First-principles data

- antiperovskite Cr3PtN: PBEsol+DMFT (remark: not the ground state) largest long-lived d-shell local moment in the paramagnetic state 0.914 μB, largest instantaneous d-shell magnetic moment 2.245 μB, m*/m_band 1.953
- VSi (Pnma): PBEsol+DMFT largest long-lived d-shell local moment in the paramagnetic state 0.367 μB, largest instantaneous d-shell magnetic moment 1.902 μB, m*/m_band 1.385
- Sr2ZnCuO4 (Amm2, no. 38): PBEsol+DMFT largest long-lived d-shell local moment in the paramagnetic state 0.942 μB, largest instantaneous d-shell magnetic moment 0.978 μB
- Ti2NbSi2 (P4/mbm, no. 127): PBEsol+DMFT largest long-lived d-shell local moment in the paramagnetic state 0.096 μB, largest instantaneous d-shell magnetic moment 1.752 μB, m*/m_band 1.123